Calculated properties

When C20H20Br2CuN4O4 in P-1 is calculated with r2SCAN+rVV10, the electron density of states mass is 14 m_e, the effective density of conduction states at 300 K is 1.3e+21 per cm³, the distance to the next conduction band of its spin is 1.38 eV, the hole density of states mass is 13 m_e, the effective density of valence states at 300 K is 1.2e+21 per cm³ and the distance to the next valence band of its spin is 0.61 eV.